Calculated properties

compound, space group, system, theory, largest shift of a host atom [Å]
YCuSe₂, No. 156, "neutral Se-site vacancy (4-fold site), 36-atom simulation cell", r2SCAN, 2.137
pyrochlore Gd₂Ir₂O₇, -, "neutral native O interstitial, 44-atom simulation cell", PBEsol, 1.484